DFT results

* corundum (Al2O3), Ca-Zr pair (Ca_Al–Zr_Al), charge +2, spin 1, about C1 symmetry, nucleus: O with 3 Al at 1.86 to 1.93 Å, 1 Ca at 2.14 Å and 1 O at 2.14 Å, 2.14 Å from the atom with the most spin: PBEsol on HSE06 geometries isotropic hyperfine parameter a for ¹⁷O -22.3 MHz, anisotropic ¹⁷O hyperfine coupling constant b (A∥ = a + 2b) -28.5 MHz, ¹⁷O quadrupole coupling constant -4.69 MHz, Voronoi atomic spin population ρ 0.354 electrons
* InGaZnO4 (amorphous), In atom (neighbours O at 2.06, 2.22, 2.31 and 2.41 Å; H at 1.88 Å; nearest metal Ga at 3.28 Å; 1.77 Å from the defect) at an O vacancy with one H 2.9 Å away (charge 0; as H on metal; the missing O was bonded to 3 In and 1 Ga; the metals nearest to the vacant site are In at 1.8 Å, In at 2.2 Å, Ga at 2.2 Å, In at 3.4 Å and In at 3.6 Å): LAK on r2SCAN geometries (remark: a learned potential made the glass; it may ionize in a larger cell; this form is never the stable one in HSE06) integrated s spin density within the atom's PAW sphere 0.049 electrons, spin-up minus spin-down p occupancy of the atom's PAW sphere 0.050 electrons, spin-up minus spin-down d occupation in the atom's PAW sphere 0.007 electrons
* amorphous In-Zn oxide (In:Zn = 5:1), O atom (bonded to 3 In; 3.09 Å from the defect) at interstitial H (charge -1; as H on metal; nearest metals Zn at 1.7 Å, In at 2.2 Å, In at 2.4 Å, Zn at 3.1 Å and In at 3.1 Å): LAK on r2SCAN geometries (remark: such values missed their lab check; a learned potential made the glass; usually not the lowest form at this charge; includes a lasting rearrangement of the glass) ¹⁷O quadrupole coupling constant (C_Q) 4.18 MHz
* amorphous phase of GeSe, one N2 molecule: transition-state theory on r2SCAN+rVV10 (remark: not checked against measurements; a learned potential made the glass; uncertain by an order of magnitude or more; a real film may be far more permeable; in some cells a lower path may be missing, or the top is approximate, as no saddle converged, or the barrier is only a lower bound for its path) log10 of the permeability coefficient in mol/(m·s·Pa) at infinite dilution and 25 °C, median over 5 simulation cells -40.8, log10 of the permeability coefficient in mol/(m·s·Pa) at infinite dilution and 200 °C, median over 5 simulation cells -31.3, log10 of the permeability coefficient in mol/(m·s·Pa) at infinite dilution and 400 °C, median over 5 simulation cells -26.4
* luzonite-type Ga0.75Al0.25As, Sn at the Ga position, ordered alloy, under the most favorable growth conditions for the defect, Δμ_Sn = 0 eV and Δμ_Ga = -0.75 eV relative to the elemental phases: r2SCAN with HSE06 band edges + a hydrogenic model with r2SCAN's band mass (remark: not checked against measurements) defect formation energy ΔHD,q (q = 0, EF = EV) 1.13 eV
* amorphous In-Ga-Zn oxide (In:Ga:Zn = 2:3:1), In atom (bonded to 6 O; 2.58 Å from the defect) at interstitial H (charge -1; as a hydroxyl; nearest metals Ga at 2.4 Å, Ga at 2.5 Å, In at 2.6 Å, Ga at 2.8 Å and In at 3.2 Å): LAK on r2SCAN geometries (remark: such values missed their lab check, which had only other elements; a learned potential made the glass; the structure isn't a minimum in HSE06; metals trap two of the electrons, and in HSE06 such forms are almost never as stable as charge +1) ¹¹⁵In C_Q 129 MHz
* SiO2 on (001)-oriented Si (structure model 3), Si dangling bond (backed by three Si, a centre of the Pb family) near the interface, 0.9 Å into the Si from interface 1, total charge 0, reaction: Si-H + H′2 → Si-H′ + HH′: r2SCAN+rVV10 (remark: one path at one site in one model; the same calculation in HSE06 missed its lab check) IS energy vs. isolated neutral passivated site + H2(g) -0.02 eV, E(TS) w.r.t. isolated passivated site (q = 0) + gas-phase H2 2.54 eV, final-state energy EFS measured from the neutral passivated site and gas-phase H2 at infinite separation 0.10 eV
* the transition state of the gas-phase ligand exchange SiH3N(CH3)2 + Si(CH3)3(N(CH3)2) → SiH2(N(CH3)2)2 + SiH(CH3)3, singlet path: ωB97X-D3(BJ) imag. freq. (abs. value) 153 cm⁻¹, Si–Si distance (additional bond between the reactants) 2.88 Å, bond order from Mayer analysis of the extra Si···Si contact between the two reacting species 0.16, Σq_Hirshfeld (atoms of reactant 1) -0.05 e